Simulation summary

With rev-vdW-DF2//r2SCAN+rVV10, we obtain for the reaction O(surface) + 2 HF(g) → 2 F(surface) + H2O(g) on rearranged surface-fluorinated m-HfO2(-111) slab bearing F, with a further 2 F substituted for each of 1.5 O atoms per nm² (surface area of 1.31 nm² per cell) (remark: not checked against measurements; a rebuilt layer, which a real surface needn't reach) a mean reaction energy between zero coverage and this coverage of -1.17 eV and an average reaction energy from 0.8 per nm² to this coverage of -1.23 eV.
With r2SCAN+rVV10, we obtain for the reaction O(g) → O(surface) on initially bare RuAl(110), after adsorbing 23.9 O per nm² (1.00 nm² cell) (remark: this method missed its lab check; a rebuilt layer, which a real surface needn't reach; r2SCAN+rVV10's magnetism here may be an artefact) a mean reaction energy between zero coverage and this coverage of -6.76 eV.
With RPBE//r2SCAN+rVV10, we obtain for the reaction I(g) → I(surface) on Cu(111) surface carrying 13.7 adsorbed iodine atoms per nm², with no termination before adsorption (surface area of 0.66 nm² per cell) (remark: r2SCAN+rVV10 missed its lab check; a rebuilt layer, which a real surface needn't reach; r2SCAN+rVV10's magnetism here may be an artefact) a mean reaction energy between zero coverage and this coverage of -1.49 eV.
Calculations on the reaction H2O(g) → O(surface) + H2(g) on W(110) surface carrying 7.1 adsorbed oxygen atoms per nm², with no termination before adsorption (surface area of 0.85 nm² per cell) with r2SCAN+rVV10 (remark: this method missed its lab check) yield a mean reaction energy between zero coverage and this coverage of -2.05 eV.
Calculations on the reaction OH(surface) + 1/2 Cl2(g) → Cl(surface) + 1/2 O2(g) + 1/2 H2(g) on OH-covered anatase TiO2(001) with 4.7 nm⁻² on-top OH, after one-for-one Cl-for-OH exchange of 1.6 OH nm⁻² (surface area of 1.28 nm² per cell) with rev-vdW-DF2//r2SCAN+rVV10 (remark: not checked against measurements) yield a mean reaction energy between zero coverage and this coverage of 1.52 eV.
With RPBE//r2SCAN+rVV10, we obtain for the reaction 1/2 Br2(g) → Br(surface) on originally adsorbate-free Ge(100) with buckled dimer rows in p(2×2) order, with 9.4 Br nm⁻² added by adsorption (surface area of 1.28 nm² per cell) (remark: r2SCAN+rVV10 missed its lab check on metals; a rebuilt layer, which a real surface needn't reach) a mean reaction energy between zero coverage and this coverage of -1.05 eV and an average reaction energy from 7.8 per nm² to this coverage of -0.56 eV.
Calculations on the reaction N(g) → N(surface) on Mo(100) surface carrying 10.1 adsorbed nitrogen atoms per nm², with no termination before adsorption (surface area of 0.79 nm² per cell) with r2SCAN+rVV10 (remark: this method missed its lab check; a rebuilt layer, which a real surface needn't reach; r2SCAN+rVV10's magnetism here may be an artefact) yield a mean reaction energy between zero coverage and this coverage of -6.93 eV.
With rev-vdW-DF2//r2SCAN+rVV10, we obtain for the reaction HCl(g) → HCl(surface, split or whole) on originally adsorbate-free amorphous Al2O3 following an uptake of 2.7 HCl per nm² (surface area of 1.11 nm² per cell) (remark: not checked against measurements; a rebuilt layer, which a real surface needn't reach; one patch of a glass that a learned potential made) a mean reaction energy between zero coverage and this coverage of -1.87 eV and an average reaction energy from 0.9 per nm² to this coverage of -1.60 eV.
With rev-vdW-DF2//r2SCAN+rVV10, we obtain for the reaction HF(g) → F(surface) + 1/2 H2(g) on initially bare Si0.5Ge0.5(100), with buckled dimers (p(2×2)), after adsorbing 6.5 F per nm² (surface area of 1.23 nm² per cell) (remark: r2SCAN+rVV10 missed its lab check on metals; a rebuilt layer, which a real surface needn't reach; one random arrangement of the alloy) a mean reaction energy between zero coverage and this coverage of -1.53 eV.
Calculations on the reaction HCl(g) → HCl(surface, split or whole) on β-Si3N4(10-10) slab with 0.8 HCl adsorbed per nm² of its initially bare face (surface area of 1.32 nm² per cell) with (RPA+rSE)@PBEsol//r2SCAN+rVV10 (remark: not checked against measurements; a rebuilt layer, which a real surface needn't reach) yield a mean reaction energy between zero coverage and this coverage of -3.98 eV.
Calculations on the reaction O(surface) + 2 HF(g) → 2 F(surface) + H2O(g) on fluorinated (0001) surface of wurtzite ZnO (5.6 bridging fluorine atoms per nm²) after exchanging 3.7 oxygen atoms per nm² for 2 fluorine atoms apiece (surface area of 1.08 nm² per cell) with RPBE//r2SCAN+rVV10 (remark: not checked against measurements; the polar slab has an unscreened field) yield a mean reaction energy between zero coverage and this coverage of -1.25 eV and an average reaction energy from 2.8 per nm² to this coverage of -1.12 eV.
Calculations on the reaction S(g) → S(surface) on Al(110) surface carrying 6.7 adsorbed sulfur atoms per nm², with no termination before adsorption (surface area of 0.90 nm² per cell) with rev-vdW-DF2//r2SCAN+rVV10 (remark: r2SCAN+rVV10 missed its lab check; a rebuilt layer, which a real surface needn't reach) yield a mean reaction energy between zero coverage and this coverage of -5.08 eV.
Calculations on the reaction 1/2 Cl2(g) → Cl(surface) on originally adsorbate-free Si(100) with buckled dimer rows in p(2×2) order, with 10.2 Cl nm⁻² added by adsorption (surface area of 1.18 nm² per cell) with RPBE//r2SCAN+rVV10 (remark: r2SCAN+rVV10 missed its lab check on metals; a rebuilt layer, which a real surface needn't reach) yield a mean reaction energy between zero coverage and this coverage of -1.88 eV and an average reaction energy from 8.5 per nm² to this coverage of -1.33 eV.
With r2SCAN+rVV10, we obtain for the reaction HF(g) → HF(surface, split or whole) on hydroxylated α-quartz SiO2(0001) with 9.7 geminal silanols per nm², after adsorption of 1.4 HF per nm² (surface area of 1.44 nm² per cell) (remark: not checked against measurements) a mean reaction energy between zero coverage and this coverage of -0.74 eV and an average reaction energy from 0.7 per nm² to this coverage of -0.75 eV.
With rev-vdW-DF2//r2SCAN+rVV10, we obtain for the reaction 1/2 N2(g) → N(surface) on initially bare Ru(0001), after adsorbing 7.9 N per nm² (0.76 nm² cell) (remark: r2SCAN+rVV10 missed its lab check) a mean reaction energy between zero coverage and this coverage of -0.68 eV and an average reaction energy from 5.3 per nm² to this coverage of -0.18 eV.
Calculations on the reaction O(g) → O(surface) on monolayer MoS2 with 11.5 O per nm² adsorbed (surface area of 1.40 nm² per cell) with HSE06//r2SCAN+rVV10 (remark: not checked against measurements; a rebuilt layer, which a real surface needn't reach) yield a mean reaction energy between zero coverage and this coverage of -3.69 eV.